{"compound": "HfCu5Au4", "space_group": "#12", "method": "PBEsol", "cell volume per atom [Å³/atom]": 14.7}
{"compound": "BeMn3Te4", "space_group": "#115", "method": "r2SCAN", "cell volume per atom [Å³/atom]": 29.2}
{"compound": "Ni3In2Bi", "space_group": "P6/mmm", "system": "+2.25% biaxial strain in the (0001) plane", "method": "OFR2", "near-Fermi-level density of states (DOS, window half-width ≈ 0.2 eV) [states/eV per atom]": 0.737, "strain energy [meV per atom]": 11.72, "average in-plane stress (tensile positive) [GPa]": 4.453}
{"compound": "PbTiO3", "space_group": "#38", "method": "r2SCAN", "electron band mass [mₑ]": 0.90}
{"compound": "Sn2GeSe3", "space_group": "#15", "method": "MS1", "theoretical E_g [eV]": 0.00}
{"compound": "NbAsO5", "space_group": "#129", "method": "PBEsol", "electron band mass [mₑ]": 0.49}
{"compound": "ordered Hg0.4Cd0.6Se", "space_group": "#160", "method": "HSE06", "theoretical E_g [eV]": 0.66}
{"compound": "C18H12N4", "space_group": "P-1", "system": "+3% biaxial strain in the (001) plane, other dimensions held", "method": "non-SCC DFTB+LJ (tight binding)", "remark": "doubtful", "electron band mass [mₑ]": 6.92}
{"compound": "Sr5Bi2OS", "space_group": "#123", "method": "r2SCAN", "formation enthalpy [eV/atom]": -1.82}
{"compound": "LaTaN2O", "space_group": "#69", "system": "uniaxial [100] strain of -3%", "method": "PBEsol", "directionally averaged hole effective mass (harmonic mean) [mₑ]": 0.295, "strain energy [meV per atom]": 13.81, "stress along the uniaxial loading direction (positive for tension) [GPa]": -11.47}
{"compound": "Ca2Ru3O8", "space_group": "#12", "method": "LDA", "theoretical E_g [eV]": 0.00}
{"compound": "ClF", "space_group": "#14", "method": "vdW-DF2", "theoretical E_g [eV]": 2.05}